First-principles data

Within optB88-vdW//r²SCAN+rVV10, the reaction MoCl5 → MoCl4* + Cl* at a full inhibitor layer of acetylacetone (enol) (bound by Hacac + OH* → C5H7O2* + H2O; 3.3 per nm²) on a-HfO2 (6.7 OH/nm²) (1.19 nm² periodic slab model) (remark: not checked against measurements; in the adsorbed product the ligand only bridges to the surface; one patch of a glass that a learned potential made) is found to have a ΔEr for forming the adsorbed products from the non-interacting reactants of 0.38 eV.
Within transition-state theory on optB88-vdW//r²SCAN+rVV10, bis(1-dimethylamino-2-propoxo)copper adsorbed on a full inhibitor layer of (dimethylamino)trimethylsilane (bound by SiMe3(NMe2) + H* → SiC3H9* + C2H7N; 0.7 per nm²) on methylated amorphous SiO2 (a model of SiOCH), with 2.8 Si-CH3 and 1.4 OH per nm² (1.45 nm² cell) (remark: not checked against measurements; one patch of a glass that a learned potential made; the slab may have a lower form; with estimated vibrations) is found to have a molecular desorption activation energy from the local Arrhenius slope at 250 °C of 1.09 eV, a log10 of the rate constant for non-dissociative desorption in s⁻¹ at 150 °C of 6.0, a log10 of the rate constant for non-dissociative desorption in s⁻¹ at 250 °C of 8.5 and a log10 of the rate constant for non-dissociative desorption in s⁻¹ at 350 °C of 10.2.
Within RPBE//r²SCAN+rVV10, (ethylcyclopentadienyl)(pyrrolyl)ruthenium adsorbed on pristine (100) surface of TiN (1.16 nm² periodic slab model) (remark: not checked against measurements; a lower, reacted state exists) is found to have a molecular adsorption energy, E(surface + molecule) − E(surface) − E(molecule) of 0.12 eV.